r2SCAN+rVV10 with HSE06 band edges run on F-43m SiC(110) on I-42d CuAlTe2(110) finished: valence-band offset (film minus the substrate) = -0.84 eV, conduction-band offset (film minus the substrate) = -0.73 eV